First-principles data

Task: estimate the one-shot HSE06 on r2SCAN+rVV10 orbitals and geometries result for a free-standing (101) film of 6 cation layers cut from tetragonal (P42/nmc) HfO2 (indexed on a 3.6 × 3.6 × 5.2 Å cell, bare, doped with 2 In for Hf and 1 O vacancy per 45 Å² cell, dopants in the second cation layer) (remark: the same calculation in r2SCAN+rVV10 missed its lab check; the doped film is only metastable; the doped film is only metastable with the dopants in the middle; includes a rearrangement of a face with the dopants in the middle).
Answer: In segregation energy relative to the film center, negative when favorable -0.398 eV per In